DFT results

CsIrS2 (P6_3/mmc, No. 194) by r²SCAN, harmonic -> mean force constant of Cs by r2SCAN 50 N/m
MnPdAs (P-62m, No. 189) by r²SCAN, from the Fermi surface -> mean plasma frequency 3.38 eV
CaTl2 (P63/mmc) by r²SCAN -> phonon-limited resistivity at 300 K 45.6 μΩ cm
AuSbTe (Pca2_1, No. 29) by r²SCAN+D4 -> density 8.64 g/cm³
neodymium tantalate (P2_1, No. 4) by HSE06 (remark: 4f levels left out) -> calculated least direct gap 5.03 eV
Nb3TeI7 (P3m1), gap: G0W0, wavelength: 1064, thickness: 500 by r²SCAN+rVV10 with independent particles and G0W0's gap, where absorption reaches 1 per μm -> photon energy at which absorption reaches 1 per μm 1.20 eV
Zn2SnGeN4 (Pmn2_1, No. 31), temperature: 300, mass of: Ge, mass: 118.7 by Boltzmann equation in r²SCAN, with Ge's mass set to 118.7 -> mean lattice thermal conductivity at 300 K by the Boltzmann equation in r2SCAN, with one element's mass changed 49.55 W/(m K), lattice thermal conductivity in its best direction at 300 K by the Boltzmann equation in r2SCAN, with one element's mass changed 54.29 W/(m K), lattice thermal conductivity in its worst direction at 300 K by the Boltzmann equation in r2SCAN, with one element's mass changed 41.96 W/(m K), ratio of the best direction's lattice thermal conductivity to the worst's at 300 K by the Boltzmann equation in r2SCAN, with one element's mass changed 1.29, mean lattice thermal conductivity with one isotope of each element at 300 K by the Boltzmann equation in r2SCAN, with one element's mass changed 57.02 W/(m K), mean width of the phonons, as a share of their frequency, at 300 K by the Boltzmann equation in r2SCAN, with one element's mass changed 0.4 %
La3MgGa3Si2O14 (P321, No. 150) by PBEsol -> formation energy -2.80 eV per atom